Calculated properties

compound & space group & case & theory & remark & result & expt. \\
\hline
Si7C & P-43m & - & DFT-r2SCAN & - & net spin moment 0.0 μ_B/atom & - \\
LaGaSe2 & Pm & neutral Ga vacancy, Ga-rich & DFT-r2SCAN & - & ΔE$_f$ 0.8 eV & - \\
yttrium platinum germanide Y$_2$PtGe & P2$_1$/m, monoclinic & point defect $\mathrm{O_{i}}$ & DFT-PBEsol & - & O binding energy (one added atom) 3.83 eV; change in cell volume induced by one extra oxygen atom 3.2 Å³; ΔM$_{tot}$ of the cell on adding one O atom 0.00 Bohr magnetons & - \\
cobalt tin silicide Co$_7$SnSi$_{16}$ & Fm-3m, cubic & dilute limit of Sn doping & DFT-r2SCAN & - & dopant solution energy 1.59 eV; dopant solution energy at the solubility limit 1.59 eV; dopant relaxation volume 10.3 Å³; binding energy E$_{bind}$ between a dopant atom and a vacancy 0.71 eV & - \\
KNaCl2 & R-3m & - & DFT-r2SCAN & - & crystallographic density D$_x$ 2.10 g/cm3; energy above the convex hull of competing phases 19 meV/atom; cohesive energy per atom 3.28 eV per atom & Na0.5K0.5Cl (alloy, Fm-3m): density = 2.0368 g/cm³ (directly measured bulk density, includes Schottky defects) \\
MnCr2O4 & Fd-3m & ion: Cu, by: interstitial, directions: 1 & a learned potential (on structures that it relaxed and DFT didn't) & - & ML-potential diffusion barrier for interstitial copper along the most favourable path 0.486 eV & - \\
nickel zinc germanide Ni$_2$Zn$_3$Ge & Fd-3m, cubic & (100) face & RPBE & - & ΔE_N (RPBE) 0.95 eV & - \\
NaLiGe$_4$O$_9$ & Pca2$_1$, orthorhombic & - & DFT-HSE06 & - & net spin moment 0.0 μ_B/atom & - \\
alpha-titanium aluminum carbide 312 & - & - & r²SCAN+rVV10 & - & E$_{form}$ -0.9 eV per atom & - \\
CaMnFeGe2 & P4/nmm & (001) surface & DFT-r2SCAN & - & E$_{surf}$ 1.3 J/m^2 & - \\
barium zinc nitride Ba$_4$Zn$_4$N & I4/mmm, tetragonal & - & r²SCAN+rVV10 & - & bulk modulus K 26 GPa & - \\
U$_2$Tc intermetallic & Cmmm, orthorhombic & - & DFT-r2SCAN & - & E$_{form}$ 0.0 eV per atom & - \\
lanthanum indium telluride La$_2$InTe & P4/mmm, tetragonal & - & DFT-r2SCAN & the magnetic order is undecided & net spin moment 0.0 μ_B/atom & - \\
Ti$_2$Re intermetallic & P-3m1, trigonal & - & r²SCAN+rVV10 & - & net spin moment 0.0 μ_B/atom & - \\
La$_2$MgCo$_2$ intermetallic & Cmmm, orthorhombic & - & DFT-r2SCAN & - & largest atomic magnetic moment 1.60 Bohr magnetons; volume magnetization μ$_{0M}$ 0.00 T; magnitude of the spin polarisation P at the Fermi energy 0.00 %; FM stabilisation energy against the most favourable competing order -27 meV per magnetic atom & - \\
Hf$_2$(CN$_2$)N$_2$ & P-3m1, trigonal & - & DFT-HSE06 & - & theoretical bandgap 3.5 eV & - \\